At the r2SCAN+rVV10 level, K4HgAs2 (space group R-3m) shows a high-frequency edge of the phonon DOS of 251 1/cm, a highest LO phonon frequency at Γ of 251 1/cm, an average phonon frequency of 101 1/cm, a Debye temperature from the first moment of the phonon density of states of 194 K, a largest phonon band gap of 51 1/cm and a ZPE of 18.8 meV/atom.
According to r2SCAN, SrRuSbO6 (space group P312) has a high-frequency edge of the phonon DOS of 687 1/cm, a highest LO phonon frequency at Γ of 678 1/cm, an average phonon frequency of 369 1/cm, a Debye temperature from the first moment of the phonon density of states of 708 K, a largest phonon band gap of 97 1/cm and a ZPE of 68.6 meV/atom.
According to r2SCAN+U, CrSbO4 (space group Cmmm) has a high-frequency edge of the phonon DOS of 807 1/cm, a highest LO phonon frequency at Γ of 788 1/cm, an average phonon frequency of 423 1/cm, a Debye temperature from the first moment of the phonon density of states of 811 K, a largest phonon band gap of 43 1/cm and a ZPE of 78.6 meV/atom.
At the r2SCAN level, TiPN3 (space group Amm2) shows a high-frequency edge of the phonon DOS of 1192 1/cm, a highest LO phonon frequency at Γ of 1174 1/cm, an average phonon frequency of 524 1/cm, a Debye temperature from the first moment of the phonon density of states of 1006 K, a largest phonon band gap of 0 1/cm and a ZPE of 97.5 meV/atom.
At the r2SCAN+U level, V(PO4)F (space group C2/c) shows a high-frequency edge of the phonon DOS of 1176 1/cm, an average phonon frequency of 479 1/cm, a Debye temperature from the first moment of the phonon density of states of 918 K, a largest phonon band gap of 242 1/cm, a ZPE of 89.0 meV/atom and a constant-volume specific heat (Cv, 298 K) of 0.701 J/g·K.
At the r2SCAN level, Sr2Ag2NiO2Se2 (space group I4/mmm) (remark: has imaginary modes; may be too low, without LO-TO splitting) shows a high-frequency edge of the phonon DOS of 525 1/cm.
At the r2SCAN+rVV10 level, CoV2S6 (space group C2/m) shows a high-frequency edge of the phonon DOS of 444 1/cm, an average phonon frequency of 264 1/cm, a Debye temperature from the first moment of the phonon density of states of 506 K, a largest phonon band gap of 0 1/cm, a ZPE of 49.0 meV/atom and a constant-volume specific heat (Cv, 298 K) of 0.549 J/g·K.
At the r2SCAN+rVV10 level, Sr2SiSe4 (space group Ama2) shows a high-frequency edge of the phonon DOS of 435 1/cm, a highest LO phonon frequency at Γ of 435 1/cm, an average phonon frequency of 160 1/cm, a Debye temperature from the first moment of the phonon density of states of 307 K, a largest phonon band gap of 175 1/cm and a ZPE of 29.8 meV/atom.
At the r2SCAN level, TlPd3O4 (space group Fm-3m) shows a high-frequency edge of the phonon DOS of 626 1/cm, a highest LO phonon frequency at Γ of 626 1/cm, an average phonon frequency of 337 1/cm, a Debye temperature from the first moment of the phonon density of states of 646 K, a largest phonon band gap of 72 1/cm and a ZPE of 62.6 meV/atom.
According to r2SCAN+U, Sr2FeF7 (space group P21/c) has a high-frequency edge of the phonon DOS of 507 1/cm, a highest LO phonon frequency at Γ of 507 1/cm, an average phonon frequency of 252 1/cm, a Debye temperature from the first moment of the phonon density of states of 483 K, a largest phonon band gap of 0 1/cm and a ZPE of 46.8 meV/atom.
At the r2SCAN level, Mn4Al13Si4 (space group F-43m) shows a high-frequency edge of the phonon DOS of 487 1/cm, an average phonon frequency of 259 1/cm, a Debye temperature from the first moment of the phonon density of states of 497 K, a largest phonon band gap of 50 1/cm, a ZPE of 48.2 meV/atom and a constant-volume specific heat (Cv, 298 K) of 0.666 J/g·K.
According to r2SCAN, KAu(IO3)4 (space group P1) has a high-frequency edge of the phonon DOS of 830 1/cm, a highest LO phonon frequency at Γ of 830 1/cm, an average phonon frequency of 332 1/cm, a Debye temperature from the first moment of the phonon density of states of 637 K, a largest phonon band gap of 130 1/cm and a ZPE of 61.7 meV/atom.
According to r2SCAN, Ge3Sb4O12 (space group I-43d) has a high-frequency edge of the phonon DOS of 858 1/cm, a highest LO phonon frequency at Γ of 857 1/cm, an average phonon frequency of 354 1/cm, a Debye temperature from the first moment of the phonon density of states of 679 K, a largest phonon band gap of 257 1/cm and a ZPE of 65.8 meV/atom.
At the r2SCAN+U level, Ni3CoF8 (space group C222) shows a high-frequency edge of the phonon DOS of 515 1/cm, a highest LO phonon frequency at Γ of 515 1/cm, an average phonon frequency of 283 1/cm, a Debye temperature from the first moment of the phonon density of states of 544 K, a largest phonon band gap of 0 1/cm and a ZPE of 52.7 meV/atom.
According to r2SCAN, BiAlRhO6 (space group P-31c) (remark: may be too low, without LO-TO splitting) has a high-frequency edge of the phonon DOS of 656 1/cm.
According to r2SCAN, BaZn2Sn2 (space group P4/nmm) has a high-frequency edge of the phonon DOS of 184 1/cm, an average phonon frequency of 104 1/cm, a Debye temperature from the first moment of the phonon density of states of 199 K, a largest phonon band gap of 21 1/cm, a ZPE of 19.3 meV/atom and a constant-volume specific heat (Cv, 298 K) of 0.241 J/g·K.
According to r2SCAN, orthorhombic Cs2SO4 has a high-frequency edge of the phonon DOS of 1152 1/cm, a highest LO phonon frequency at Γ of 1152 1/cm, an average phonon frequency of 380 1/cm, a Debye temperature from the first moment of the phonon density of states of 729 K, a largest phonon band gap of 352 1/cm and a ZPE of 70.7 meV/atom.
According to r2SCAN+rVV10, AgCd2InS4 (space group I-42m) has a high-frequency edge of the phonon DOS of 337 1/cm, a highest LO phonon frequency at Γ of 337 1/cm, an average phonon frequency of 175 1/cm, a Debye temperature from the first moment of the phonon density of states of 336 K, a largest phonon band gap of 70 1/cm and a ZPE of 32.5 meV/atom.
At the r2SCAN+rVV10 level, Pt2SnSe6 (space group C2/m) shows a high-frequency edge of the phonon DOS of 240 1/cm, an average phonon frequency of 159 1/cm, a Debye temperature from the first moment of the phonon density of states of 305 K, a largest phonon band gap of 0 1/cm, a ZPE of 29.6 meV/atom and a constant-volume specific heat (Cv, 298 K) of 0.216 J/g·K.
According to r2SCAN, Ni2GeSi (space group Pmc21) has a high-frequency edge of the phonon DOS of 382 1/cm, an average phonon frequency of 221 1/cm, a Debye temperature from the first moment of the phonon density of states of 424 K, a largest phonon band gap of 0 1/cm, a ZPE of 41.1 meV/atom and a constant-volume specific heat (Cv, 298 K) of 0.413 J/g·K.
According to r2SCAN, Ta2Ni3S8 (space group Pbam) has a high-frequency edge of the phonon DOS of 417 1/cm, an average phonon frequency of 256 1/cm, a Debye temperature from the first moment of the phonon density of states of 491 K, a largest phonon band gap of 16 1/cm, a ZPE of 47.6 meV/atom and a constant-volume specific heat (Cv, 298 K) of 0.354 J/g·K.
At the r2SCAN level, SrIr2O6 (space group P-31m) shows a high-frequency edge of the phonon DOS of 684 1/cm, an average phonon frequency of 358 1/cm, a Debye temperature from the first moment of the phonon density of states of 686 K, a largest phonon band gap of 83 1/cm, a ZPE of 66.5 meV/atom and a constant-volume specific heat (Cv, 298 K) of 0.300 J/g·K.
At the r2SCAN level, delta-Ni2Al3 (space group P-3m1) shows a high-frequency edge of the phonon DOS of 404 1/cm, an average phonon frequency of 257 1/cm, a Debye temperature from the first moment of the phonon density of states of 493 K, a largest phonon band gap of 0 1/cm, a ZPE of 47.8 meV/atom and a constant-volume specific heat (Cv, 298 K) of 0.549 J/g·K.
At the r2SCAN+U level, ZnFe(PO4)2 (space group P21/m) (remark: may be too low, without LO-TO splitting) shows a high-frequency edge of the phonon DOS of 1073 1/cm.